DFT results

| Formula | Space group | Theory | 400–700 nm absorption cross section per volume of a sphere in water in the small-particle limit [μm²/μm³] | 700–1350 nm absorption cross section per volume of a sphere in water in the small-particle limit [μm²/μm³] |
|---|---|---|---|---|
| LaCo2Sb2 | P4/nmm, #129 | r²SCAN | 15 | 7.9 |